Calculated properties

| formula | case | theory | paramagnet's gap by DMFT [eV] | paramagnet's largest lasting local moment along one axis by DMFT [μB] | largest instantaneous local moment along one axis by DMFT [μB] | measured |
|---|---|---|---|---|---|---|
| NiAs-type manganese monoselenide | double counting: following, kelvin: 600 | PBEsol+DMFT at 600 K with no U on the anions, paramagnetic | 2.0 | 4.7 | 4.76 | MnSe (NaCl type, Fm-3m): band gap = 2.5 eV |